Computed values

With DD-PBE0 on HSE06 geometries, we obtain for Ni on Si's site in diamond cubic Si (Fd-3m) (charge -1, spin 1/2, about Cs symmetry, nucleus: Si with 4 Si at 2.35 to 2.40 Å, 3.64 Å from the atom with the most spin, mean of 4 alike) (remark: not the lowest state that a search found; the ground state is unsure; the isotropic part lacks core polarization) a ²⁹Si Fermi contact term of -18.4 MHz and a ²⁹Si anisotropic hyperfine parameter b (with A∥ = a + 2b) of -2.48 MHz.
With HSE, we obtain for Ge on N's site in β-Si3N4 (P63/m) (charge +2, spin 1/2, on the N site with 3 Si at a mean 1.73 Å, about C1 symmetry, nucleus: Si with 3 N at 1.69 to 1.72 Å and 1 Ge at 2.23 Å, 2.23 Å from the atom with the most spin) (remark: this charge is never the stable one; the isotropic part lacks core polarization) a ²⁹Si Fermi contact term of -17.4 MHz and a ²⁹Si anisotropic hyperfine parameter b (with A∥ = a + 2b) of -4.34 MHz.
With PBEsol on HSE06 geometries, we obtain for the Ti_Si–V_C pair in 4H-SiC (4H polytype, charge -1, spin 1/2, on the hexagonal site of C and the quasi-cubic site of Si, about Cs symmetry, nucleus: Si with 4 C at 1.88 to 1.89 Å, 5.18 Å from the atom with the most spin, mean of 2 alike) (remark: the isotropic part lacks core polarization) a ²⁹Si Fermi contact term of -30.3 MHz and a ²⁹Si anisotropic hyperfine parameter b (with A∥ = a + 2b) of -3.13 MHz.
With PBEsol on HSE06 geometries, we obtain for a N_i center in alpha-quartz SiO2 (charge 0, spin 1/2, about C1 symmetry, nucleus: Si with 3 O at 1.60 to 1.61 Å and 1 N at 1.74 Å, 2.41 Å from the atom with the most spin) (remark: the isotropic part lacks core polarization) a ²⁹Si Fermi contact term of 15.5 MHz and a ²⁹Si anisotropic hyperfine parameter b (with A∥ = a + 2b) of 1.08 MHz.